First-principles data

Formula, Case, Theory, Remark, Arrhenius activation energy of the surface reaction starting from the adsorbed state at 250 °C [eV], "log10 of the forward prefactor in s⁻¹ at 250 °C, with the adsorbed state as the initial state", "lg(k/s⁻¹) for the reaction starting from the adsorbed state, 250 °C", log10 of the backward rate constant (s⁻¹) at 250 °C, log10 of the reaction probability at 250 °C
"methyl-terminated amorphous SiO2 with residual OH (2.8 Si-CH3 and 1.4 OH per nm²), a model of SiOCH", "reaction CHO2* + H2 → HCOOH + H* at a full inhibitor layer of HCOOH (bound by HCOOH + OH* → CHO2* + H2O; 1.4 per nm²), 1.45 nm² cell, gas at 10 Pa", transition-state theory on r2SCAN+rVV10, this method missed its lab check on layers' densities and losses; one patch of a glass that a learned potential made; the slab may have a lower form, 1.81, 9.1, -8.4, 2.4, -20.6